Compound  Space group  Functional  Remark  Phonon ω_min (imaginary modes negative) [cm⁻¹]  ω_max [cm⁻¹]  ω_LO,max at Γ [cm⁻¹]
Cr2FeO4  Cmcm  r²SCAN+U  has imaginary modes  -39  680  668
HgAgSbSe2  P21/m  r²SCAN+rVV10  has imaginary modes  -68  221  220